First-principles data

When ScNbCoRu (space group P4mm, No. 99) is calculated with r2SCAN, the stiffness matrix element C11 is 288 GPa, the stiffness matrix element C12 is 118 GPa, the stiffness matrix element C13 is 95.0 GPa, the stiffness matrix element C33 is 241 GPa, the stiffness matrix element C44 is 74.6 GPa and the stiffness matrix element C66 is 75.8 GPa.
We ran r2SCAN+rVV10 on C10H8O3 (space group P-1, No. 2) and found that its stiffness matrix element C45 is -0.4 GPa, its stiffness matrix element C46 is -1.1 GPa and its stiffness matrix element C56 is 3.1 GPa.
When La2Co (space group Pnma, No. 62) is calculated with r2SCAN, the reflectivity for light of wavelength 450 nm is 59 %, the reflectivity for light of wavelength 550 nm is 57 %, the reflectivity for light of wavelength 633 nm is 53 % and the reflectivity for light of wavelength 650 nm is 53 %.
When Y8MnIn3 (space group P63mc) is calculated with r2SCAN, the average QTAIM charge of Y is 1.24 e, the average QTAIM charge of Mn is -2.68 e and the average QTAIM charge of In is -2.41 e.